VAu3 (Pm-3m)
functional: r²SCAN+rVV10
total magnetic moment per atom: 0.9 μ_B/atom